Compound, Symmetry, Theory, Remark, Result
AlNaGe, #129, r²SCAN, "only rough, in a semimetal", ratio of the second-greatest to the greatest of the three principal plasma energies 1
cupric telluride (CuTe), #216, r2SCAN+rVV10, -, ratio of the second-greatest to the greatest of the three principal plasma energies 1
ThCr2Si2-type Pd2BaAs2, -, r²SCAN, -, ratio of the second-greatest to the greatest of the three principal plasma energies 0.78; redness a* less yellowness b* -11
AuScGe, #186, r²SCAN, "only rough, in a semimetal", ratio of the second-greatest to the greatest of the three principal plasma energies 1